First-principles data

Crystal, Space group, Theory, Remark, Formation energy referenced to the P213 phases of CoPS and CoPSe [meV atom⁻¹]
ordered CoPSe0.25S0.75, "R3, no. 146", hybrid DFT (HSE06), doubtful: it includes the strain energy of another functional's geometry, 11.31